r²SCAN run on KCu2TaS4 [Ama2] finished: K0 = 24 GPa
r²SCAN run on Co2HfAl [Fm-3m] finished: K0 = 162 GPa